DFT results

CsNaSe (space group P6̄m2), on the lattice of CsNaS by r2SCAN meta-GGA → calculated minimum direct band gap 2.368 eV
LiSc₂NbO₆ (space group R3) by HSE12s → calculated minimum direct band gap 5.804 eV
Ge₃O₄ (space group P2₁/c) by HSE06 hybrid DFT → calculated minimum direct band gap 3.827 eV
o-HfO₂ (space group Pca2₁) by r²SCAN0 → calculated minimum direct band gap 7.385 eV; vs experimental value: HfO2 (phase not stated): smallest direct gap 5.9 eV